Compound  Space group  Functional  Calculated band gap [eV]
Zn8Si18O41(BO3)2  P1  HSE06  5.28
CsSnBi  Cmc2_1  HSE06  0.91
Mg2ScNbO6  R3  r²SCAN  4.28
Cs5TlSc2(BO3)4  P1  DD-r2SCANH with spin-orbit coupling  6.31
YAlTeO6  P312  HSE06  5.66
TiV3Mo2Si2  C2  r²SCAN  0.00
NaPt3O6  Cmmm  PBEsol  0.00
RbKHfTaON3  Pbca  r²SCAN  2.91